{"compound": "PbCdCa", "space_group": "#189", "method": "r²SCAN", "hyperbolic window width [eV]": 0.00, "average interband dielectric loss factor ε″ over the 800–2500 nm band": 22}
{"compound": "Y8SbP3Te4", "space_group": "#166", "method": "r2SCAN+rVV10", "bare intraband plasma frequency ħω_p [eV]": 3.30, "minimum Drude plasma frequency over polarization directions [eV]": 2.45, "lowest plasmon energy [eV]": 16.06, "αs (opaque sample) [%]": 63, "visible light transmittance of a 10 nm film [%]": 53, "hyperbolic window width [eV]": 0.25}